1. Na2MgHgF6 in R3: DFT-r2SCAN (remark: doubtful) direction-averaged hole mass m<sub>h</sub> (harmonic mean) 4.646 mₑ
2. ordered FrMg<sub>0.5</sub>Zn<sub>0.5</sub>I<sub>3</sub> in No. 164: OFR2 direction-averaged hole mass m<sub>h</sub> (harmonic mean) 0.963 mₑ